DFT results

We ran r²SCAN on Mg2NiIrGe2 (Ibam, no. 72) and found that its germanium 4p occupation number per atom is 3.5 and its barycentre of the filled part of the Ge 4p band referenced to the Fermi energy is -3.73 eV.